Computed values

## Ba3Zn2Sn2Pb2 (No. 8)
PBEsol results
DOS within ~0.4 eV of EF: 0.352 states/eV per atom
mixing energy relative to Ba3Zn2Sn4 and Ba3Zn2Pb4 in the C2/m structure: 6.052 meV atom⁻¹

## CsLaIn2Br6 (R3), neutral La-on-In antisite (site 1 of 2), 40-atom cell
PBEsol results
calculated widest gap in the density of states around EF: 2.454 eV
calculated electronic gap between occupied and empty levels: 0.138 eV

## La3AgAu (No. 63)
MACE-MPA-0 (machine-learned potential) results
V/N: 29.3 Å^3/atom

## Zr3Nb2Sn3 (No. 193), cadmium dopant on a tin site (Cd_Sn), 1 of 12 replaced
PBEsol results
DOS within ~0.4 eV of EF: 0.675 states/eV per atom

## Sc3In2Ga2N7 (No. 160), arsenic dopant on a nitrogen site (As_N) (site 6 of 7), x_As = 3.57%
HSE06 results
calculated widest gap in the density of states around EF: 1.913 eV
calculated electronic gap between occupied and empty levels: 1.913 eV

## MnCoPdNi (P42/mmc)
PBEsol results
lattice parameter a: 3.611 angstrom
unit-cell parameter c: 7.345 angstrom

## SrRhSn(1 0 0) (No. 129), 6.7-Å-thick slab
PBEsol+DMFT results
maximum dynamically screened moment of a d shell in the paramagnetic state: 0.036 μB
largest equal-time local magnetic moment of any d shell: 1.124 μB
effective mass enhancement: 1.046

## Ta3W3C2N4 (No. 156), neutral vacant nitrogen site (Va_N) (site 1 of 4), 48-atom simulation cell
r2SCAN+SOC results
DOS within ~0.4 eV of EF: 0.206 states/eV per atom

## Be2Ru (No. 194)
r²SCAN results
calculated VBM–CBM gap: 0.00 eV
experiment: Be2Ru (phase not stated): band gap 0 eV (a metal, no gap)

## Sr3BiO6 (No. 148), tin dopant on a bismuth site (Sn_Bi), 1 of 4 replaced
r²SCAN results
substitution energy E_sub: -0.42 eV

## CdPd8Te6 (No. 1), dopants far apart
r²SCAN results
minimum Cd–Cd separation: 4.827 angstrom

## CaAuAl2 (No. 63)
r²SCAN results
lattice parameter a: 4.340 angstrom
b: 10.45 angstrom
unit-cell parameter c: 7.089 angstrom

## Nb5Mn4Ru (P4/mmm)
PBEsol results
frequency of the lowest Γ-point optical mode (negative values denote imaginary frequencies): 52.64 cm^-1

## BaMgAu(1 0 1) (No. 129), 7.9-Å-thick slab
r2SCAN+SOC results
work function: 3.24 eV

## Sn2Ge5Si (No. 1)
LDA results
DOS within ~0.4 eV of EF: 0.071 states/eV per atom

## Lu2Ga2B4O11N (No. 1)
BEEF-vdW results
remark: doubtful
calculated widest gap in the density of states around EF: 2.990 eV

## MoRh4 (No. 87)
r²SCAN results
heat of formation: -0.14 eV/atom

## Rh2Co, (0001)-oriented film, slab thickness ca. 13 Å, Miller indices {111} referred to the underlying cubic lattice
HSE06 results
calculated VBM–CBM gap: 0.00 eV

## Hg5S2Te3 (I-4m2), (100) surface, 6.7 Å film
rMS-RPBEl results
remark: doubtful: it includes the strain energy of another functional's geometry
specific surface energy: 0.05 J/m²

## TeP2O6F2 (No. 147), 2D sheet, 2 layers thick
N12-SX results
calculated VBM–CBM gap: 5.49 eV

## Ge2Si (No. 164), arsenic dopant on a silicon site (As_Si) (next to 3 Ge and 1 Si), 1 of 12 replaced
HSE06 results
calculated widest gap in the density of states around EF: 0.661 eV
calculated electronic gap between occupied and empty levels: 0.000 eV

## LiCaAs(0 0 1) (No. 62), 15.7-Å-thick slab
HISS results
calculated VBM–CBM gap: 1.38 eV

## Cs4LiNi5S8 (No. 1), middle dopant pair
PBEsol results
E_int of the pair (< 0 for attraction): 0.003 eV

## Mg2Pd3Sn2 (R3m), (11-20) surface, 11.2 Å film
r²SCAN results
remark: doubtful
DOS within ~0.2 eV of EF: 0.447 states/eV per atom